DFT results

formula & symmetry & method & result \\
\hline
monoclinic NiLaN3 & C2/m & r²SCAN & mean electron effective mass 1.60 m_e \\
monoclinic OsLi5O5 & C2/m & r²SCAN & energy above hull 0.0 meV/atom; cohesive energy 4.61 eV/atom; density 4.94 g/cm³; formation energy with spin-orbit coupling -1.866 eV/atom \\